Computed values

With RPBE//rev-vdW-DF2, we obtain for the H-transfer step from adsorbed CH2NH to the Ir(111) surface, CH2NH* → CH2N* + H* an energy barrier for the surface reaction from the adsorbed initial state of 1.31 eV and an Ea,app (from the gas-phase reactant) of 0.31 eV.
Calculations on cyclo[C(CH3)(SiI2)CHCHCHCH]* → MeCp* + SiI2* on Si-terminated PtSi(011) (b < a < c) with optB88-vdW//rev-vdW-DF2 (remark: the same calculation in rev-vdW-DF2 missed its lab check) yield an energy barrier for the surface reaction from the adsorbed initial state of 1.35 eV.
With rev-vdW-DF2, we obtain for the reaction MoCp(CO)2(NO)* → MoCp(CO)2* + NO* on Mo(110) (remark: this method missed its lab check; an earlier saddle may be higher; it probably has a faster way to split) an energy barrier for the surface reaction from the adsorbed initial state of 0.52 eV and an Ea,app (from the gas-phase reactant) of -5.62 eV.
Calculations on the splitting of surface-bound C2H2 into surface-bound CHC and one hydrogen adatom on the (001) face of beta-Mo2N terminated by molybdenum and nitrogen with RPBE//rev-vdW-DF2 yield an energy barrier for the surface reaction from the adsorbed initial state of 0.37 eV and an Ea,app (from the gas-phase reactant) of -1.54 eV.
Calculations on the reaction Ru(dmbd)(CO)3* → Ru(CH3C(CH)C(CH2)CH3)(CO)3* + H* on Ru(0001) precovered with 7.5 O per nm² (1.59 nm² cell, dmbd: 2,3-dimethylbutadiene) with r²SCAN+rVV10//rev-vdW-DF2 (remark: the same calculation in rev-vdW-DF2 missed its lab check on clean surfaces' barriers; an adsorbed state may be short-lived) yield an energy barrier for the surface reaction from the adsorbed initial state of 1.07 eV.
Calculations on Al–ligand bond scission in Al(N(CH3)2)3* giving Al(N(CH3)2)2* + N(CH3)2* on the Al/Ni termination of NiAl(110) with optB88-vdW//rev-vdW-DF2 (remark: the same calculation in rev-vdW-DF2 missed its lab check) yield an energy barrier for the surface reaction from the adsorbed initial state of 0.71 eV and an Ea,app (from the gas-phase reactant) of -1.98 eV.
With RPBE//rev-vdW-DF2, we obtain for the reaction TaCp(CO)2* → TaCp(CO)* + CO* on Si-terminated TaSi2(10-12) (remark: the surface itself rearranges; the barrier may be too low, as DFT didn't follow the whole path) an energy barrier for the surface reaction from the adsorbed initial state of 0.37 eV.
With r²SCAN+rVV10//rev-vdW-DF2, we obtain for dissociation of adsorbed C2H2 into CHC* and H* on Si-terminated t-WSi2(112) (tetragonal) (remark: the same calculation in rev-vdW-DF2 missed its lab check) an energy barrier for the surface reaction from the adsorbed initial state of 0.96 eV and an Ea,app (from the gas-phase reactant) of -1.60 eV.
With optB88-vdW//rev-vdW-DF2, we obtain for the reaction NH* → H* + N* on Si-terminated ZrSi2(021) (axes c < a < b) (remark: the same calculation in rev-vdW-DF2 missed its lab check) an energy barrier for the surface reaction from the adsorbed initial state of 1.45 eV.
With RPBE//rev-vdW-DF2, we obtain for the reaction cyclo[CH(SiH2)CHCHCHCH]* → (Cp)* + SiH2* on Ni/Si-terminated NiSi(111) (remark: further bonds break past the saddle) an energy barrier for the surface reaction from the adsorbed initial state of 0.29 eV.
With RPBE//rev-vdW-DF2, we obtain for the reaction CH3C(CH2)NCCH3* → CH3CNC(CH2)CH2* + H* on Al-terminated θ-CuAl2(001) an energy barrier for the surface reaction from the adsorbed initial state of 1.32 eV.
With RPBE//rev-vdW-DF2, we obtain for CH4(ads) → CH3(ads) + H(ads) on Si-terminated NbSi2(10-12) (remark: the surface itself rearranges) an energy barrier for the surface reaction from the adsorbed initial state of 1.38 eV and an Ea,app (from the gas-phase reactant) of 1.44 eV.